DFT results

a free-standing brookite TiO₂(100) slab with 6 cation layers (top and bottom surfaces each with 1 × (3 O removed, 2 N put in their place) per 28 Å² in-plane cell, indices in the 9.2 × 5.4 × 5.1 Å basis) was studied in PBEsol on r2SCAN+rVV10 geometries (remark: not checked against measurements; these methods wrongly put other TiO2 phases below rutile), where its energy relative to the bulk rutile (P42/mnm) phase and free NH3 and H2O at 0 K equals 953.1 meV per cation and its bulk energy of the corresponding polymorph with respect to rutile (P42/mnm) equals -41.9 meV per cation.